Calculated properties

Within binary-encounter-Bethe (BEB) theory on Hartree-Fock orbitals with an ωB97M-V threshold, gaseous SiF3(SMe) (name: trifluoro(methanethiolato)silane) (remark: this method missed its lab check) is found to have a peak total electron-impact ionization cross section of 10.5 Å².
Within RPBE-D3//r2SCAN+rVV10, InMe3 adsorbed on GaN(0001), with H on three in four of the top Ga atoms (coverage 0.95 per nm², reacted: split into InCH3 (on Ga), CH3 (on Ga) and CH4 (with H from the surface, unbound), 2 In-C bonds opened) (remark: not checked against measurements; the slab has an unscreened polarization field; other products may be lower) is found to have a reactive adsorption energy from the gas (negative if exothermic) of -2.72 eV.
Within r²SCAN, InAlP$_2$ (space group P-4m2) with 12.5% of the In atoms replaced by C (1.4×10²¹ cm⁻³) (ordered alloy, periodic array of neutral dopants, at the undoped r2SCAN lattice, site symmetry m, no spin-orbit coupling) (remark: not checked against measurements; another form is close in energy, and other methods may prefer it) is found to have a shift on doping of the lowest level into which the valence band edge splits (minority spin) of -0.174 eV, a spectral weight of the lowest level into which the valence band edge splits (minority spin) of 13 %, a shift on doping of the second-lowest level into which the valence band edge splits (minority spin) of -0.019 eV, a spectral weight of the second-lowest level into which the valence band edge splits (minority spin) of 40 %, a shift on doping of the third-lowest level into which the valence band edge splits (minority spin) of 0.316 eV and a spectral weight of the third-lowest level into which the valence band edge splits (minority spin) of 23 %.
The reaction Si-C + HBr → Si-Br + H-C of one molecule with one Si-C bond in non-crystalline silicon oxycarbide containing 9 atom % C but no H (simulation cell Si$_{42}$C$_{10}$O$_{64}$) (at one 1.88 Å bond picked for a low transition state, with the attacked Si bonded to 2 O and 2 C, and the leaving C to 4 Si at angles of 87°, 109° and 139° to the bond) was studied in r2SCAN+rVV10 (remark: the glass is a bond-switching model), where its zero-point correction to the energy of the molecule beside the bond before it reacts (relative to the free gas and the empty glass) equals 0.04 eV and its zero-point correction to the reaction energy (from the free gas and the empty glass) equals 0.16 eV.
the protolytic elimination of HF from IrHF$_5$ + H$_2$ to form IrH$_2$F$_4$ in the gas phase was studied in ωB97X-D3(BJ), where its Ir-F distance (reacting bond in the first reactant) equals 1.91 Å, its Ir-F Mayer bond order (reacting bond in the first reactant) equals 0.77, its Hirshfeld charge on the Ir in the first reactant equals 0.77 e, its H-H distance (reacting bond in the second reactant) equals 0.76 Å and its H-H Mayer bond order (reacting bond in the second reactant) equals 1.00.
Within LAK on r2SCAN geometries, an O atom (bonded to 2 In and 2 Ga at 1.89 to 2.47 Å) in amorphous indium gallium zinc oxide with an atomic ratio of In:Ga:Zn = 1:4:1 (defect-free, quenched sample 4) (remark: such values missed their lab check; a learned potential made the glass) is found to have a quadrupole coupling C_Q of ¹⁷O of 1.65 MHz.
Cl on C's site next to Ga on Si's site in 4H-SiC (P63mc) (4H polytype, charge -2, on the C site with 4 Si at 1.88 to 1.90 Å and the Si site with 4 C at 1.88 to 1.89 Å, atom: Si with 3 C at 1.85 to 1.86 Å and 3 Si at 2.48 to 2.49 Å, 2.6 Å from the defect) was studied in HSE06 ΔSCF on r2SCAN geometries (remark: such values missed their lab check; the frozen core may make Si's shifts 10 to 20% too large), where its core-level Si 2p binding-energy shift (relative to the same site in the perfect crystal) equals -1.76 eV and its core-level Si 2p binding-energy shift (relative to the mean over Si's sites in the perfect crystal) equals -1.75 eV.
The 108 O atoms in amorphous In-Ga-O with In:Ga = 1:2 (defect-free, quenched sample 8) was studied in LAK on r2SCAN geometries (remark: such values missed their lab check; a learned potential made the glass), where its mean size of the quadrupole coupling C_Q of ¹⁷O (over all) equals 4.50 MHz, its mean size of the quadrupole coupling C_Q of ¹⁷O (over the 3 bonded to 2 metals) equals 4.43 MHz, its mean size of the quadrupole coupling C_Q of ¹⁷O (over the 87 bonded to 3 metals) equals 4.85 MHz and its mean size of the quadrupole coupling C_Q of ¹⁷O (over the 18 bonded to 4 metals) equals 2.80 MHz.
Within ωB97X-D3(BJ), gaseous MoF5(hmds)⁻ (doublet, anion of: (bis(trimethylsilyl)amido)pentafluoromolybdenum) is found to have a Hirshfeld charge on the Mo atom of 0.91 e, a least positive Hirshfeld charge on one F atom of -0.35 e, a most positive Hirshfeld charge on one F atom of -0.26 e, a Hirshfeld charge on the bis(trimethylsilyl)amido ligand of -0.49 e, a Hirshfeld spin population on the Mo atom of 0.81 and a lowest Hirshfeld spin population on one F atom of 0.01.
the reaction Al(C2H5)3Cl* → Al(C2H5)2Cl* + C2H5* on Al-terminated NiAl(100) was studied in harmonic transition-state theory on optB88-vdW//rev-vdW-DF2 (remark: the same calculation in rev-vdW-DF2 missed its lab check on barriers), where its log10 of the forward rate constant in s⁻¹ (200 °C) equals 9.3, its log10 of the forward rate constant in s⁻¹ (300 °C) equals 9.9, its log10 of the forward rate constant in s⁻¹ (400 °C) equals 10.3 and its log10 of the backward rate constant in s⁻¹ (300 °C, per site at unit coverages) equals 1.8.
Within ωB97M-V//r2SCAN+rVV10, the reaction Hf(NMe2)* + F* + HNMe2(g) → Hf(NMe2)2* + HF(g) at a top Hf atom (originally bonded to 6 F) on HfF4(-111) (1.78 nm² cell) (remark: not checked against measurements; a state may be metastable) is found to have a reaction energy of the ligand's uptake of 0.91 eV.
a 6-atom Fe cluster on bare MgO(100) (lowest flat-lying form) was studied in r2SCAN+rVV10 (remark: the flat form isn't level), where its shortest Fe-Fe distance within the cluster equals 2.25 Å, its shortest distance to a surface O atom equals 1.98 Å, its net Bader charge on the cluster equals -0.24 e, its net Hirshfeld spin moment on the cluster equals 19.8 μB and its adhesion energy against the free cluster frozen in this shape (positive if bound) equals 4.59 eV.
Within DD-PBE0 on HSE06 geometries, the Pd$_{\mathrm{Ti}}$ defect in rutile TiO$_2$ (P4$_2$/mnm) (charge -1, spin 1/2, about D2h symmetry, nucleus: O with 3 Ti at 1.94 to 1.96 Å, 4.56 Å from the atom with the most spin, mean of 2 alike) is found to have an isotropic ¹⁷O hyperfine coupling a of -2.53 MHz, an axial ¹⁷O hyperfine coupling b (A∥ = a + 2b) of -1.02 MHz, a quadrupole coupling eQVzz/h of ¹⁷O of 1.25 MHz and a net spin on the atom (in its Voronoi cell) of 0.006 electrons.
the gas-phase silylation Ti(CH3)Cl3 + Si2Cl6 → Ti(SiCl3)(CH3)Cl2 + SiCl4 was studied in ωB97X-D3(BJ), where its reaction entropy at 298 K and 1 bar equals 11.8 J/(mol K) and its zero-point contribution to the reaction enthalpy equals -3.1 kJ/mol.
Within r²SCAN, P on Si's site next to P on Si's site in Si2N2O (Cmc21) (in its lowest form at each charge) (remark: the pair may not be bound; not checked against measurements) is found to have a transition level above valence band (+2/0) of 2.60 eV, a pressure coefficient of the transition level's height above the valence band (+2/0) of 49 meV/GPa and a pressure coefficient of the transition level's depth below the conduction band (+2/0) of 18 meV/GPa.
Within r2SCAN+rVV10//rev-vdW-DF2, HF* + O* → OH* + F* on Ir(100) (remark: not checked against measurements) is found to have a reaction energy (each species adsorbed separately) of -0.72 eV.
An O atom (bonded to 3 In and 1 Ga at 1.92 to 2.40 Å) in amorphous In-Ga-O with In:Ga = 2:1 (defect-free, quenched sample 6) was studied in LAK on r2SCAN geometries (remark: such values missed their lab check; a learned potential made the glass), where its quadrupole coupling C_Q of ¹⁷O equals 2.00 MHz.
Within r²SCAN, an H atom (neighbours In at 1.84 Å (which has 4 O), In at 2.18 Å (4 O); nearest O at 2.62 and 2.73 Å) at an O vacancy holding one H (charge -1; as H on metal; the missing O was bonded to 4 In; nearest metals In at 1.7 Å, In at 2.4 Å, In at 2.4 Å, In at 2.8 Å and Zn at 3.4 Å) in amorphous In-Zn-O with In:Zn = 5:1 (remark: such values missed their lab check, which had only other elements; a learned potential made the glass; metals trap two of the electrons, and in HSE06 such forms are almost never as stable as charge +1) is found to have a quadrupole coupling C_Q of ²H of 0.046 MHz and a field-gradient asymmetry η of 0.27.
The etch step HBr(g) → Br (held as an anion, near the surface but with no covalent bond to it) + H (on 1 O) (HBr splitting its H-Br bond, starting over Ta and O) on amorphous Ta2O5 with 4.7 OH per nm² (1.27 nm² cell) was studied in RPBE//r2SCAN+rVV10 (remark: not checked against measurements; one patch of a glass that a learned potential made; the surface is metastable, as it has a lower form), where its adsorption energy before reaction (negative if bound) equals 0.08 eV and its reaction energy (from the separated reactants to the product) equals -0.36 eV.
Within harmonic transition-state theory on RPBE//rev-vdW-DF2, the reaction MoH2(EtCp)2* → MoH2(cyclo[C(CHCH3)CHCHCHCH])(EtCp)* + H* on Mo(110) (remark: an adsorbate's ring lies on the surface, and has nearly left its metal; it probably has a faster way to split) is found to have a log10 of the forward rate constant in s⁻¹ (200 °C) of 8.8, a log10 of the forward rate constant in s⁻¹ (300 °C) of 9.5, a log10 of the forward rate constant in s⁻¹ (400 °C) of 10.0 and a log10 of the backward rate constant in s⁻¹ (300 °C, per site at unit coverages) of 6.8.
Within HSE06, the Mo$_{\mathrm{i}}$ defect in ZB InAs (remark: a lower state may be missing; a charge may not be stable; unreliable, as a larger cell changes the relaxation energy greatly; this method missed its lab check on levels) is found to have a relaxation energy (hole capture at charge +1) of 0.22 eV and a mean phonon energy (hole capture at charge +1) of 21 meV.
Zn diffusion by exchange with a vacancy in hexagonal TaB$_2$ (P6/mmm) (on Ta's site, paired with a vacancy of Ta) was studied in optB86b-vdW on r2SCAN geometries (remark: not checked against measurements), where its solute-vacancy binding energy (positive if they attract) equals 0.04 eV.
Within PBE0-D3(BJ)/SMD//B3LYP-D4, aqueous-phase Al–O bond scission in the Al$_2$O$_3$ cluster model Al(OH)$_2$(H$_2$O)-OAl(OH)$_2$(H$_2$O) by HO$_2$⁻ without O–O cleavage in the anion (3 further explicit waters, etchant at 1 mol/L, a path on which the metal first binds the new group) (remark: this method missed its lab check; the change with temperature is unreliable; the metal has fewer neighbors than in many solids, so may react far more easily than its film; the metal may hold too few waters; ωB97M-V's barriers on metals are below measured ones; forms with a further bridge, which can be much lower, were left out) is found to have a log10 of the Eyring rate per bond in s⁻¹ (80 °C, 1 mol/L of etchant) of 6.4.
A surface Hf atom (bonded to 7 O; 2.0 Å below the adsorbate-free surface's top heavy atom) beside intact adsorbed Hf(NEtMe)4 on hydroxylated monoclinic HfO2(-111), with 2.3 terminal OH, 2.3 bridging OH and 2.3 H2O per nm² (coverage 0.76 per nm²) was studied in r2SCAN ΔSCF on r2SCAN+rVV10 geometries (remark: its lab check passed, but had no case like this; at best metastable, as a reacted form is lower; a bond of the surface opens; less sure for a transition metal in a compound), where its core-level Hf 4f7/2 binding-energy shift (relative to the substrate's own line) equals 0.23 eV, its initial-state part of the Hf 4f7/2 shift (relative to the substrate's own line) equals 0.13 eV and its final-state (screening) part of the Hf 4f7/2 shift (relative to the substrate's own line) equals 0.10 eV.